Simulation summary

| compound | symmetry | theory | electron mass (in the ab plane) [m_e] | electron mass (along c) [m_e] |
|---|---|---|---|---|
| K3ScSi2O7 | P63/mmc | DFT-r2SCAN | 0.70 | 0.59 |
| Mg2SnGeP4 | I-4 | DFT-r2SCAN | 0.63 | 0.47 |